We ran r2SCAN on Cr23C6-type Fe23B6 and found that its site magnetic moment (max.) is 3.08 μB, its saturation magnetisation μ_0M_s is 2.21 T, its Fermi-level spin polarization magnitude is 37 % and its energetic preference for ferromagnetism over the lowest-lying alternative ordering is 51 meV per magnetic atom. In experiments on Fe23B6 (Fm-3m), the saturation magnetisation is 1.7 T (298 K).
When Sr4As3 (Pbam) is calculated with HSE06, the calculated VBM–CBM gap is 1.2 eV.